Computed values

| Formula | Case | Functional | Remark | E_t − E_v (+2/+1), 4H-SiC [eV] |
|---|---|---|---|---|
| near-interface C interstitial in nitrided SiO2/4H-SiC on the polar faces | 0.4 Å into the 4H-SiC from interface 1, the Si face, (0001), of 4H-SiC against nitrided SiO2, bonded to 4 Si at charge +2, bonded to 4 Si at charge -2 | DFT-r2SCAN | one site in one model; one charge is only metastable; the defect moves or rebonds away from this site; a charge may be bound only by the small cell; its depth differs with its charge; the same calculation in HSE06 missed its lab check | -0.62 |